According to CCSD(T)//ωB97X-D3(BJ), the unimolecular decomposition of PdCl2(g) to PdCl(g) and Cl(g) (remark: not checked against measurements) has a bond dissociation energy at 0 K of 2.19 eV.
According to PBE0-D3(BJ)//ωB97X-D3(BJ), the gas-phase dissociation SnMe(NMe2)3 → Sn(NMe2)3 + CH3 (remark: not checked against measurements) has a bond dissociation energy at 0 K of 2.52 eV.
At the B2GP-PLYP-D3(BJ)//ωB97X-D3(BJ) level, the gas-phase dissociation GaMe3(AsH3) → GaMe2(AsH3) + CH3 (remark: not checked against measurements) shows a bond dissociation energy at 0 K of 3.22 eV.
At the r2SCAN-D4//ωB97X-D3(BJ) level, the gas-phase dissociation AgBr → Ag + Br (remark: not checked against measurements; includes a large, rough spin-orbit shift) shows a bond dissociation energy at 0 K of 2.84 eV.
According to ωB97M-V//ωB97X-D3(BJ), the gas-phase dissociation HfCp(NH2)2 → Hf(NH2)2 + Cp (remark: not checked against measurements; the spin-orbit correction may lower a closed shell slightly too much) has a bond dissociation energy at 0 K of 4.24 eV.
At the B2GP-PLYP-D3(BJ)//ωB97X-D3(BJ) level, the gas-phase dissociation MoO2ClBr → MoO2Cl + Br (remark: not checked against measurements) shows a bond dissociation energy at 0 K of 3.80 eV.
At the B2GP-PLYP-D3(BJ)//ωB97X-D3(BJ) level, the gas-phase dissociation GeMe3(OH) → GeMe2(OH) + CH3 (remark: not checked against measurements) shows a bond dissociation energy at 0 K of 3.36 eV.
At the ωB97M-V//ωB97X-D3(BJ) level, the gas-phase dissociation ZnEt(OSiH3) → Zn(OSiH3) + C2H5 (remark: not checked against measurements) shows a bond dissociation energy at 0 K of 3.02 eV.
According to PBE0-D3(BJ)//ωB97X-D3(BJ), cleavage of the Co(CO)–NO bond in gas-phase Co(CO)(NO) (remark: not checked against measurements) has a bond dissociation energy at 0 K of 2.17 eV.
At the r2SCAN-D4//ωB97X-D3(BJ) level, the gas-phase dissociation HfEt(NMe2)2 → Hf(NMe2)2 + C2H5 (remark: not checked against measurements) shows a bond dissociation energy at 0 K of 2.91 eV.
According to CCSD(T)//ωB97X-D3(BJ), the gas-phase dissociation Se(SiMe3)Cl → Se(SiMe3) + Cl (remark: not checked against measurements) has a bond dissociation energy at 0 K of 2.59 eV.
According to PBE0-D3(BJ)//ωB97X-D3(BJ), the gas-phase dissociation YH2 → YH + H (remark: not checked against measurements) has a bond dissociation energy at 0 K of 2.71 eV.
At the PBE0-D3(BJ)//ωB97X-D3(BJ) level, the unimolecular decomposition of Si2Cl6(g) to Si(SiCl3)Cl2(g) and Cl(g) (remark: not checked against measurements) shows a bond dissociation energy at 0 K of 4.49 eV.
At the PBE0-D3(BJ)//ωB97X-D3(BJ) level, the gas-phase dissociation SiMe3(dmp) → SiMe2(dmp) + CH3 (dmp: 3-dimethylaminopropyl) (remark: not checked against measurements) shows a bond dissociation energy at 0 K of 3.74 eV.
According to CCSD(T)//ωB97X-D3(BJ), the gas-phase dissociation MnOCl2 → MnOCl + Cl (remark: not checked against measurements; some of this molecule's thresholds have a large triples correction; spin-contaminated) has a bond dissociation energy at 0 K of 2.94 eV.
At the B2GP-PLYP-D3(BJ)//ωB97X-D3(BJ) level, the unimolecular decomposition of CCl2Br2(g) to CCl2Br(g) and Br(g) (remark: not checked against measurements) shows a bond dissociation energy at 0 K of 2.21 eV.